Computed values

With r2SCAN+rVV10, we obtain for ML SnS2 on an AuIn2(111) electrode a work of separation without relaxation of 0.643 J/m^2, an interface distance d of 2.382 angstrom, a work function Φ of the contact of 4.231 eV and a vacuum level change (sheet-covered minus bare surface) of 0.913 eV. With r2SCAN with HSE06 band edges, we obtain for crystalline Nb3TaN4 on amorphous ZrO2 with 4.5 O/nm² between them (remark: a learned potential made the glass; doubtful) a hole Schottky barrier of 3.393 eV. Calculations on Ta(110) on a ZrO2(−111) (baddeleyite structure) substrate with r2SCAN+rVV10 with HSE06 band edges yield an electron Schottky barrier of 1.30 eV. With r2SCAN, we obtain for the In0.25Ga0.75As/GaAs(001) heterojunction with an interfacial Se_As defect (sheet concentration of 1.56×10¹⁴ atoms/cm²) an energy to transfer the dopant from the GaAs interior to the interface of -0.12 eV, an energy to transfer the dopant from the In0.25Ga0.75As interior to the interface of 0.05 eV and a solute energy within In0.25Ga0.75As referenced to that within GaAs of -0.17 eV.